We ran DFT (r2SCAN) on AuMg3 [No. 194] (remark: doubtful: the k-mesh, or the interpolation on it, may be too coarse) and found that its density of states at the Fermi level is 0.250 states/eV per atom.
We ran GFN1-xTB (tight binding) on SSeTi [No. 164] (remark: doubtful: it relaxed to a cell whose proportions differ from the given one's by over 8%) and found that its density of states at the Fermi level is 0.477 states/eV per atom.